Calculated properties

crystal, space group, system, theory, remark, result
beta-Ga2O3, "C2/m, no. 12", "Ga vacancy, Ga site surrounded by 4 O atoms averaging 1.84 Å away, m_tot(q = -2) = 1 μB, m_tot(q = -3) = 0 μB, q = -3 not in its ground-state configuration", r²SCAN, one charge is never the lowest (negative U); the host also self-traps holes; such values missed their lab check, 0 K emission peak width (FWHM) for capture of a VBM hole by the -3 charge state 0.41 eV
amorphous La2O3 on amorphous HfO2, -, model's only Hf atom bonded to five O in the amorphous HfO2 in a stack, PBEsol on HSE06 geometries, atoms' shifts narrowly missed their lab check; one small model of the interface; the frozen core made Hf's shifts 21% too large in test molecules, initial-state Hf 4f core-level shift relative to the mean line inside amorphous HfO2 -0.42 eV
MoZn7, "Fm-3m, no. 225", -, r²SCAN+rVV10//rev-vdW-DF2, not checked against measurements, E_f -0.01 eV per atom
gas-phase dissociative ionization e⁻ + Re(O)Me → ReMe + O⁺ + 2 e⁻, -, -, ωB97M-V//ωB97X-D3(BJ), "not checked against measurements; includes a large, rough spin-orbit shift", reaction threshold energy from thermochemistry at 0 K 20.10 eV
CH3C* dissociation into CH3* and C* on the Al/Rh-terminated RhAl(110) surface, -, -, harmonic transition-state theory on r²SCAN+rVV10//rev-vdW-DF2, the same calculation in rev-vdW-DF2 missed its lab check on barriers, decadic logarithm of the forward rate coefficient in s⁻¹ at 200 °C -8.5; decadic logarithm of the forward rate coefficient in s⁻¹ at 300 °C -4.8; decadic logarithm of the forward rate coefficient in s⁻¹ at 400 °C -2.3; log10 of the reverse reaction rate per site in s⁻¹ at unit coverages and 300 °C 4.9
water-solvated PO(OH)2-OSi(OH)3, -, "unreacted, with the bond to be attacked shown as a dash", ωB97M-V/SMD//B3LYP-D4, -, P–O(leaving group) Wiberg bond index 0.75; intrinsic atomic orbital (IAO) charge on the P center 2.28 e; partial charge on the leaving oxygen from intrinsic atomic orbital analysis -0.98 e; E_HOMO -11.441 eV; LUMO energy (may be a diffuse state) 0.511 eV
vapor-phase ligand metathesis of TiBr4 with BCl3 giving TiBr3Cl and BBrCl2, -, -, CCSD(T)//ωB97X-D3(BJ), not checked against measurements, enthalpy of reaction at 298 K 12.8 kJ mol⁻¹
P grain-boundary diffusion in fcc Cu along the Σ5 (210)[001] symmetric tilt boundary, -, -, PBEsol, the same calculation in r2SCAN missed its lab check, "Q ∥ [001] (incl. any defect formation) 0.89 eV; Q ∥ [1-20] (incl. any defect formation) 1.39 eV; activation energy difference relative to bulk diffusion, along the easiest direction -0.75 eV; activation energy of the triple product sδD_gb minus that of bulk diffusion (easiest direction) -1.60 eV"
bare Rh(111), -, "O atom (bonded to C, and to 2 Rh of the surface) of intact adsorbed acetone, coverage 1.01 per nm²", RPBE ΔSCF on r²SCAN+rVV10 geometries, -, "binding energy of the O 1s photoemission line (zero at the Fermi level, calibrated using one measured line) 530.50 eV"
diamond cubic Si, Fd-3m, "Ga on Si's site next to interstitial Fe, charge +1, spin 2, about Cs symmetry, nucleus: Si with 3 Si at 2.35 to 2.37 Å, 1 Ga at 2.44 Å and 1 Fe at 2.81 Å, 2.81 Å from the atom with the most spin", r²SCAN on HSE06 geometries, -, N↑ − N↓ in the atom's Voronoi cell 0.029 electrons
"amorphous mixed oxide of indium, gallium and zinc in the atomic proportions 1:2:1", -, O atom (of those within 4 Å) whose 1s level changes most at an O vacancy (charge +2), LAK ΔSCF on r²SCAN geometries, not checked against measurements; a learned potential made the glass; some sites include a lasting rearrangement of the glass, 1σ spread of the O 1s core-level binding-energy shift over 16 sites 0.43 eV
polar Pca2₁ phase of Hf0.5Zr0.5O2 with 6.25 cat.% La and compensating vacancies on 1.56% of O sites, -, "(111) layer strained biaxially by +3%, random alloy modelled by a single Hf15Zr15La2O63 SQS, no domain walls, long axis as 1 and polarization direction as 3, fluorite taken as the nonpolar reference", r²SCAN+rVV10, not checked against measurements, "effective thin-film piezoelectric coefficient d33,f (substrate-clamped, along the surface normal) -2.63 pm/V"
"clean (2×1)-reconstructed Si0.75Ge0.25(001) under −1.0% epitaxial strain, matched to Si", -, "reaction SiH4(g) → SiH3* + H* (dissociative adsorption) at the two atoms of one dimer (bare Ge and bare Ge), surface supercell of 2.36 nm²", r²SCAN+rVV10, one random arrangement of the alloy, d(Si–Ge) at the TS (bond formed) 2.71 Å; d(H–Ge) at the TS (bond formed) 1.65 Å; transition-state interatomic distance of the Si–H bond broken in the reaction 1.80 Å; minimum possible magnitude of the imaginary frequency at the saddle point 268 1/cm
a shorted capacitor of tetragonal (P4mm) PbTiO3 (001) between Ru-ended RuAl(001) electrodes, -, "17 cation planes thick, ending in TiO2, CsCl-type RuAl strained to fit the film, abrupt single-domain model", PBEsol with a finer k-mesh on r²SCAN+rVV10 geometries, "the same calculation in HSE06 missed its lab check; the electrode is strained by up to 8.0%; carriers spilled into the film in r2SCAN+rVV10, so barriers and fields reflect a pinned band edge, not the interface", electron injection barrier at the electrode from which the polarization points away 0.48 eV; electron injection barrier at the electrode to which the polarization points -0.19 eV; depth of the valence-band maximum below the electrode Fermi level (P away from the interface) 1.18 eV; hole SBH at the interface on the head side of the polarization vector 1.85 eV
one Ni atom on unsupported 1T-PtSe2 monolayer with one missing Pt atom, -, -, RPBE on r²SCAN+rVV10 geometries, not checked against measurements; a much deeper state that heals the lattice may be missing; a lower state that displaces an atom of the sheet isn't counted, through-plane migration barrier across the sheet from the deepest site 1.28 eV
polar orthorhombic (Pca21) HfO2 with N on 1.56% of the anion sites and F on 1.56% of the anion sites, -, "unstressed Hf32O62NF supercell, single-domain, long axis labelled 1, positive 3 along the polarization relative to the fluorite parent phase", LDA, not checked against measurements, C11 432 GPa; C22 418 GPa; C33 409 GPa; C23 142 GPa; C13 136 GPa; C12 172 GPa